Computed values

* Si dangling bond with three C neighbors and an added Cl atom near the 4H-SiC(0001)/Al$_2$O$_3$ interface, 0.9 Å from the Al$_2$O$_3$/4H-SiC(0001) Si-face interface (interface 1), on the 4H-SiC side: HISS (remark: one site in one model; the site was built around H, so may be tight; a lower structure may be missing; the passivant also bonds to other atoms; not checked against measurements) passivation reaction energy E$_r$ w.r.t. Cl$_2$ molecules, with the Fermi energy at the centre of the 4H-SiC band gap (negative values exothermic) -3.00 eV, passivation reaction energy (negative if exothermic) from HCl, releasing 1/2 H$_2$, Fermi level at mid-gap of 4H-SiC -1.98 eV